r2SCAN meta-GGA gives IrCu3 (space group Pmm2) a density of 12.87 g cm⁻³, an avg. NN distance rNN of 2.548 Å, a lattice parameter a of 2.672 Å, a length of lattice vector b of 4.240 Å, a unit-cell edge length c of 4.361 Å and an average nearest-neighbor distance at the 12-coordinate Ir site of 2.598 Å.
r2SCAN meta-GGA gives ZrNiGe half-Heusler ((001) biaxial strain, ε = -1.5%) a density of 7.507 g cm⁻³, an avg. NN distance rNN of 2.519 Å, a d_min(Ni–first shell) of 2.519 Å, a maximum first-shell Ni–neighbour separation r_max of 2.519 Å and an ε⊥ (normal to the (001) plane) of 1.067 %.
r2SCAN meta-GGA gives orthorhombic TaTiCN (space group Pmn2_1, orthorhombic) a density of 10.20 g cm⁻³, an avg. NN distance rNN of 2.148 Å, a lattice parameter a of 3.017 Å, a length of lattice vector b of 5.256 Å, a unit-cell edge length c of 5.231 Å and an average nearest-neighbor distance at the 6-coordinate Ti site of 2.171 Å.
r2SCAN meta-GGA predicts that LuInSi2O7 (space group C2) has a density of 5.615 g cm⁻³, an avg. NN distance rNN of 1.727 Å, a lattice parameter a of 6.716 Å, a length of lattice vector b of 8.744 Å, a unit-cell edge length c of 4.716 Å and a β (conventional cell) of 102.0 °.
HSE06 hybrid DFT predicts that Cd2AsAt (space group I-42d) has a density of 5.957 g cm⁻³, an avg. NN distance rNN of 2.726 Å, a lattice parameter a of 6.607 Å, a unit-cell edge length c of 13.02 Å and an avg. distance from As to its 4 NNs of 2.572 Å.
r2SCAN meta-GGA gives tetragonal TaVPd2Si4 (space group P4/mmm, tetragonal) a density of 8.383 g cm⁻³, an avg. NN distance rNN of 2.586 Å, a lattice parameter a of 4.136 Å, a unit-cell edge length c of 6.449 Å and an average nearest-neighbor distance at the 14-coordinate Ta site of 2.840 Å.
r2SCAN meta-GGA gives orthorhombic ZrTa3Si2 (space group Fmm2, orthorhombic) a density of 11.43 g cm⁻³, an avg. NN distance rNN of 2.632 Å, a lattice parameter a of 5.115 Å, a length of lattice vector b of 8.922 Å, a unit-cell edge length c of 8.790 Å and an average nearest-neighbor distance at the 15-coordinate Zr site of 3.062 Å.
r2SCAN meta-GGA gives tetragonal Zn3Ga (space group I4/mmm, tetragonal) a density of 7.321 g cm⁻³, an avg. NN distance rNN of 2.768 Å, a lattice parameter a of 3.914 Å, a unit-cell edge length c of 7.873 Å and an average nearest-neighbor distance at the 12-coordinate Ga site of 2.773 Å.
r2SCAN meta-GGA predicts that tetragonal CaZnAgSi2 (space group I-4m2, tetragonal) has a density of 4.866 g cm⁻³, an avg. NN distance rNN of 2.583 Å, a lattice parameter a of 4.186 Å, a unit-cell edge length c of 10.50 Å and an average nearest-neighbor distance at the 4-coordinate Zn site of 2.557 Å.
HSE06 hybrid DFT predicts that rhombohedral Fr4ZnAsP (space group R3m, rhombohedral) has a density of 5.341 g cm⁻³, an avg. NN distance rNN of 3.096 Å, a lattice parameter a of 6.357 Å, a unit-cell edge length c of 28.34 Å, a mean nearest-neighbour (NN) separation for phosphorus of 2.220 Å and a mean nearest-neighbour (NN) separation for arsenic of 2.321 Å.
r2SCAN meta-GGA gives tetragonal ordered Sn0.5Si0.5As (space group I-42d, tetragonal) a density of 5.061 g cm⁻³, an avg. NN distance rNN of 2.503 Å, a lattice parameter a of 6.796 Å, a unit-cell edge length c of 8.428 Å and an average nearest-neighbor distance at the 4-coordinate Sn site of 2.930 Å.
r2SCAN meta-GGA gives orthorhombic ordered Mg0.75Cd0.25O (space group Imm2, orthorhombic) a density of 4.252 g cm⁻³, an avg. NN distance rNN of 2.044 Å, a lattice parameter a of 3.562 Å, a length of lattice vector b of 8.711 Å, a unit-cell edge length c of 6.276 Å and an average nearest-neighbor distance at the 5-coordinate Cd site of 2.214 Å.
r2SCAN meta-GGA gives BaCuGaSi2 (space group I-4m2) a density of 5.472 g cm⁻³, an avg. NN distance rNN of 2.681 Å, a lattice parameter a of 4.441 Å, a unit-cell edge length c of 10.06 Å and an average nearest-neighbor distance at the 4-coordinate Ga site of 2.565 Å.
r2SCAN meta-GGA gives tetragonal CrSi2 (chromium disilicide) (space group P4/mmm, tetragonal) (remark: not the ground state) a density of 4.420 g cm⁻³, an avg. NN distance rNN of 2.389 Å, a lattice parameter a of 2.735 Å, a unit-cell edge length c of 5.433 Å and an average nearest-neighbor distance at the 8-coordinate Cr site of 2.474 Å. Measurements on CrSi2 (C40, P6222) find a density of 4910 kg/m³, or 4.91 g/cm³.
HSE06 hybrid DFT gives trigonal KRhSe2 (space group P-3m1, trigonal) a density of 5.425 g cm⁻³, an avg. NN distance rNN of 2.706 Å, a lattice parameter a of 3.816 Å, a unit-cell edge length c of 7.280 Å and an average nearest-neighbor distance at the 3-coordinate Se site of 2.517 Å.
HSE06 hybrid DFT gives tetragonal SrCu2Se2 (space group I4/mmm, tetragonal) a density of 6.054 g cm⁻³, an avg. NN distance rNN of 2.672 Å, a lattice parameter a of 3.940 Å, a unit-cell edge length c of 13.17 Å and an average nearest-neighbor distance at the 4-coordinate Se site of 2.522 Å.
r2SCAN meta-GGA predicts that Hf2V3Ni (space group R-3m) has a density of 10.15 g cm⁻³, an avg. NN distance rNN of 2.666 Å, a lattice parameter a of 5.019 Å, a unit-cell edge length c of 12.80 Å and an average nearest-neighbor distance at the 16-coordinate Hf site of 3.016 Å.
HSE06 hybrid DFT predicts that rhombohedral MgCdZn3S5 (space group R3m, rhombohedral) has a density of 3.801 g cm⁻³, an avg. NN distance rNN of 2.382 Å, a lattice parameter a of 3.925 Å, a unit-cell edge length c of 48.45 Å and an average nearest-neighbor distance at the 4-coordinate S site of 2.412 Å.
r2SCAN meta-GGA predicts that monoclinic Al4N3Sb (space group Cm, monoclinic) has a density of 3.800 g cm⁻³, an avg. NN distance rNN of 1.967 Å, a lattice parameter a of 11.60 Å, a length of lattice vector b of 3.222 Å, a unit-cell edge length c of 6.466 Å and a β (conventional cell) of 100.6 °.
r2SCAN+rVV10 predicts that monoclinic GeC2O4 (space group C2/c, monoclinic) has a density of 2.981 g cm⁻³, an avg. NN distance rNN of 1.355 Å, a β (conventional cell) of 125.9 ° and an average nearest-neighbor distance at the 4-coordinate Ge site of 2.111 Å.
HSE06 hybrid DFT predicts that hexagonal FrInTe2 (space group P6_3/mmc, hexagonal) has a density of 6.399 g cm⁻³, an avg. NN distance rNN of 3.235 Å, a lattice parameter a of 4.445 Å, a unit-cell edge length c of 17.99 Å and an average nearest-neighbor distance at the 6-coordinate In site of 3.022 Å.
r2SCAN meta-GGA gives tetragonal ScZrCu6 (space group P4/mmm, tetragonal) a density of 7.372 g cm⁻³, an avg. NN distance rNN of 2.729 Å, a lattice parameter a of 5.519 Å, a unit-cell edge length c of 3.827 Å and an average nearest-neighbor distance at the 12-coordinate Cu site of 2.742 Å.
GGA-PBEsol predicts that triclinic MnCr2S4 (manganese thiochromite) (space group P-1, triclinic) has a density of 4.345 g cm⁻³, an avg. NN distance rNN of 2.349 Å, a lattice parameter a of 3.350 Å, a length of lattice vector b of 5.870 Å, a unit-cell edge length c of 6.455 Å and an average distance from the S site to its first coordination shell of 2.393 Å.
r2SCAN meta-GGA gives orthorhombic LaCu4Ga (space group Cmmm, orthorhombic) a density of 7.952 g cm⁻³, an avg. NN distance rNN of 2.623 Å, a lattice parameter a of 5.214 Å, a length of lattice vector b of 8.942 Å, a unit-cell edge length c of 4.146 Å and an average nearest-neighbor distance at the 18-coordinate La site of 3.212 Å.
r2SCAN meta-GGA predicts that C40 niobium disilicide has a density of 5.667 g cm⁻³, an avg. NN distance rNN of 2.576 Å, a lattice parameter a of 4.796 Å, a unit-cell edge length c of 6.579 Å and an average nearest-neighbor distance at the 10-coordinate Nb site of 2.707 Å. Experiment gives it a density of 5.62 g/cm³ and a = 4.797 Å (hexagonal).
r2SCAN meta-GGA gives cubic Ba2ZnTeO6 (space group Fm-3m, cubic) a density of 6.921 g cm⁻³, an avg. NN distance rNN of 2.149 Å, a lattice parameter a of 8.148 Å and an avg. distance from Ba to its 5 NNs of 2.882 Å.
r2SCAN meta-GGA gives tetragonal FrGe2F5 (space group I4/mmm, tetragonal) a density of 5.590 g cm⁻³, an avg. NN distance rNN of 2.303 Å, a lattice parameter a of 4.403 Å, a unit-cell edge length c of 14.20 Å and an average nearest-neighbor distance at the 5-coordinate Ge site of 2.207 Å.
GGA-PBEsol gives rhombohedral MgGa2 (space group R-3m, rhombohedral) a density of 4.330 g cm⁻³, an avg. NN distance rNN of 2.646 Å, a lattice parameter a of 4.004 Å, a unit-cell edge length c of 13.57 Å and an average nearest-neighbor distance at the 7-coordinate Ga site of 2.732 Å.
r2SCAN+D3(BJ) predicts that monoclinic Te4O4SeS3 (space group Cm, monoclinic) has a density of 5.367 g cm⁻³, an avg. NN distance rNN of 2.128 Å, a lattice parameter a of 8.567 Å, a length of lattice vector b of 7.210 Å, a unit-cell edge length c of 8.282 Å and a β (conventional cell) of 115.0 °.
GGA-PBEsol predicts that tetragonal BaHgBiH (space group P4/nmm, tetragonal) has a density of 9.207 g cm⁻³, an avg. NN distance rNN of 2.873 Å, a lattice parameter a of 4.835 Å, a unit-cell edge length c of 8.455 Å and an average nearest-neighbor distance at the 4-coordinate Bi site of 3.014 Å.
r2SCAN+D3(BJ) predicts that trigonal TiZr4S3Se7 (space group P3m1, trigonal) has a density of 4.901 g cm⁻³, an avg. NN distance rNN of 2.612 Å, a lattice parameter a of 3.707 Å, a unit-cell edge length c of 30.22 Å and an average nearest-neighbor distance at the 6-coordinate Ti site of 2.585 Å.
r2SCAN meta-GGA predicts that triclinic InBi3Sb4O12 (space group P1, triclinic) has a density of 6.792 g cm⁻³, an avg. NN distance rNN of 2.020 Å, a length of lattice vector b of 5.607 Å, a unit-cell edge length c of 12.21 Å, an avg. distance from Bi to its 5 NNs of 2.289 Å and an avg. distance from In to its 5 NNs of 2.134 Å.